Calculated properties

Calculations on a surface Cu atom (bonded to 2 O; 1.1 Å below the adsorbate-free surface's top heavy atom; one of 2 alike) beside reacted AlMe3 (split into CH3Al (on O), CH3 (on O) and CH3CuO (with CuO from the slab, with no bond to the surface)) on bare Cu2O (111) substrate (coverage 0.81 × 10¹⁴ cm⁻²) with r²SCAN ΔSCF on r²SCAN+rVV10 geometries (remark: its lab check passed, but had no case like this; another termination may be more stable; the surface is metastable, as it has a lower form; includes a rearrangement of the slab; other products may be lower; less sure for a transition metal in a compound) yield a core-level Cu 2p3/2 binding-energy shift (relative to the substrate's own line) of 0.13 eV, an initial-state part of the Cu 2p3/2 shift (relative to the substrate's own line) of -0.04 eV and a final-state (screening) part of the Cu 2p3/2 shift (relative to the substrate's own line) of 0.17 eV.
With RPBE//r²SCAN+rVV10, we obtain for the reaction O(surface) + F2(g) → 2 F(surface) + 1/2 O2(g) on rutile GeO2 with 1.9 substitutions per nm² (2 F for one O) on its originally clean (110) facet (in-plane supercell area: 1.07 nm2) (remark: not checked against measurements; sensitive to the slab's thickness) a mean reaction energy (from zero up to this coverage) of -4.04 eV.